Computed values

* FeCo2O4 (Fd-3m): PET-OMat-S (machine-learned potential) bulk modulus K 202 GPa
* low clinoenstatite magnesium metasilicate, -0.8% (010) biaxial strain: rigid-ion Morse (force field) energy relative to the unstrained structure 0.922 meV atom⁻¹, mean in-plane stress (negative in compression) -1.762 GPa
* NbO8Tl6V (Amm2), -0.8% (001) biaxial strain: PET-OMAD-S (machine-learned potential) energy relative to the unstrained structure 0.395 meV atom⁻¹, mean in-plane stress (negative in compression) -0.400 GPa
* HfN2V (P4/mmm), -3.6% uniaxial deformation along [100]: r²SCAN (remark: not the ground state) net magnetization 0.53 μB per atom
* Ge4HfNb (F222): PET-MAD-S 1.6 (machine-learned potential) (remark: without LO-TO splitting) maximum zone-center phonon frequency (no LO-TO splitting) 249 1/cm
* CsCl-type RuSc, +0.75% (001) biaxial strain: CHGNet 0.3.0 (machine-learned potential) energy relative to the unstrained structure 0.758 meV atom⁻¹, mean in-plane stress (negative in compression) 0.975 GPa
* MnCoSn2 (Fm-3m), -0.8% biaxial strain in the (111) plane: PBEsol (remark: not the ground state; doubtful) energy relative to the unstrained structure -3.268 meV atom⁻¹
* ordered Hf0.5Ti0.5O2 (I41/amd): PBEsol ε_s 23.7 [measured: Hf0.5Ti0.5O2 (Pbcn): static permittivity = 33.3 (ceramic, quenched (high) form)]